First-principles data

Formula, System, Method, Distance between As and its nearest O neighbour [angstrom], Spring constant for stretching between arsenic and the closest oxygen atom [eV/Å²], As–O distance to the 2nd nearest O atom [angstrom], k_stretch(As–O) for the 2nd closest O atom to As [eV/Å²], As–O distance (3rd to 4th nearest O atoms) [angstrom], Spring constant for stretching between arsenic and the 3rd to 4th closest oxygen atoms [eV/Å²]
α-beryllium monoxide, "As in an interstitial position (As_{i}), in the q = +3 charge state", DFT (r2SCAN), 1.80, 18.1, 1.87, 8.3, 1.88, 9.4